IrN₂ in P2₁/c, under uniaxial strain of -1% in the [010] direction by DFT-HSE06 => calculated band gap 1.05 eV
MnRh₂In in P4/mmm, biaxial ε∥ = -1%, (001) plane by LAK => net magnetic moment 1.16 μB/atom
AlTa₃C₄ in C2/m by MACE-MPA-0 (machine-learned potential) => shear modulus (Hill average) 166.5 GPa, Young's modulus (Hill average) 426.6 GPa, Poisson's ratio (Hill average) 0.281, longitudinal speed of sound in a polycrystal 6.829 km/s, transverse speed of sound in a polycrystal 3.768 km/s, elastic Debye temperature 563.2 K
HfTi3Si2C6 in P3m1 by PBEsol+DMFT => largest lasting moment of a d shell in the paramagnet 0.045 μB, largest instantaneous moment of a d shell 1.468 μB
Mn₂Pd₃Ni in C2/m, under uniaxial strain of -2.4% in the [010] direction by DFT-r2SCAN => net magnetic moment 1.63 μB/atom
RhCu₂ in Cmcm, lattice fixed to that of NiCu₂ by DFT-r2SCAN => elastic Debye temperature 406.3 K
Ga₃B₃As₄Bi₂ in P3m1, under uniaxial strain of +4.5% in the [11-20] direction by DFT-r2SCAN => volume 21.2 Å³/atom
C₄H₁₀N₂O₄ in Pccn, biaxial ε∥ = -1%, (010) plane by r²SCAN+D3(BJ) => calculated band gap 5.66 eV
BaLaNiSbO₆ in Cm, under 2 GPa by DFT-HSE06 => volume 12.8 Å³/atom
Pt₃HgIn₂ in P4/mmm by DFT-r2SCAN => volume 17.8 Å³/atom
LiAg₂SbSe₄ in P-42m by AM05 (remark: without LO-TO splitting) => highest zone-center phonon frequency 367 cm-1
IBr3 in P-1, at 2 GPa by HSE06+D3 => longest distance from I to its first shell of neighbours 2.892 Å, change in volume -17.91 %
AgInTe2 in Pna21 by DFT-PBEsol => median energy of the optical transitions 3.179 eV
Co₃Zn₂Si in P-3m1 by optPBE-vdW => formation energy -0.20 eV/atom
rock-salt BaS, biaxially strained by +2.4% in the (111) plane, cell otherwise fixed by DFT-PBEsol => static dielectric constant 16.3; vs lab value: unstrained BaS (Fm-3m): static permittivity = 11.3
orthorhombic Sb₂Se₃ in Pnma by HSE06+D3 => calculated band gap 1.44 eV; vs lab value: band gap = 1.2 eV (orthorhombic)
NbCo3NiAg in R3m, at 6 GPa by DFT-HSE06 => net magnetic moment 0.84 μB/atom
Ti3IrCo2 in P-3m1 by OFR2 (remark: doubtful: it includes the strain energy of another functional's geometry) => formation energy -0.62 eV/atom
AuAlO₂ in I-42d by r²SCAN+rVV10 => density of states within about 0.2 eV of the Fermi level 0.388 states/eV per atom
Cu₂GeSeTe₂ in Cmc2₁ by DFT-r2SCAN => density of states within about 0.4 eV of the Fermi level 0.233 states/eV per atom
Hg₃Zn₄S₃Te₄ in R3m by DFT-PBEsol => formation energy -0.32 eV/atom
MgSb₄Te₇ in P-3m1 by DFT-HSE06 (remark: doubtful: it includes the strain energy of another functional's geometry) => formation energy -0.26 eV/atom
orthorhombic AgCNS in Pnnm by DFT-PBEsol => onset of strong absorption (10 per μm) 3.496 eV, reflectance at 589 nm 16.32 %, refractive index at 589 nm 2.356, extinction coefficient at 589 nm 0.001, refractive index at 193 nm 1.760, extinction coefficient at 193 nm 1.004
PtTeSe in P-3m1 by r²SCAN+rVV10 => lattice constant a 3.901 Å, lattice constant c 21.00 Å, density 9.641 g/cm³, mean distance to the nearest neighbour 2.610 Å
Cs2LiYI6 in Fm-3m by DFT-HSE06 => lattice constant a 12.03 Å, density 4.287 g/cm³, mean distance to the nearest neighbour 3.254 Å, shortest distance from Y to its first shell of neighbours 3.011 Å, longest distance from Y to its first shell of neighbours 3.011 Å
Y₂VCo₂ in Immm by BEEF-vdW => density of states within about 0.2 eV of the Fermi level 1.180 states/eV per atom
Pt₄NiCu₃ in P4/mmm, under uniaxial strain of +3% in the [100] direction by DFT-HSE06 => calculated band gap 0.00 eV
Ni₂SiO₄ spinel, under uniaxial strain of -1.5% in the [111] direction by PBEsol+U+SOC => net magnetic moment 0.57 μB/atom
MgZrIrIn in F-43m by optB86b-vdW => formation energy -0.50 eV/atom
Cs4KCuO2Se in P4/mmm by DFT-r2SCAN (remark: doubtful) => hole mass (harmonic mean over directions) 2.224 m_e
Au₃Cd in I4/mmm, under uniaxial strain of -2% in the [110] direction by DFT-r2SCAN => lattice constant a 4.125 Å, lattice constant c 8.482 Å, density 16.19 g/cm³, mean distance to the nearest neighbour 2.885 Å, shortest distance from Cd to its first shell of neighbours 2.885 Å, longest distance from Cd to its first shell of neighbours 2.958 Å
C₈H₈BrNO₂ in P2₁, under 1 GPa by rVV10 => lowest optical phonon at the zone centre (negative if imaginary) 31.95 cm⁻¹